Simulation summary

Task: estimate the r2SCAN meta-GGA result for Sc2HfSe4 in Cmmm (species: Se).
Answer: energy cost of selenium loss to the elemental solid 2.05 eV per Se atom and relative mass loss Δm/m_0 for the first Se removal step 4.7 %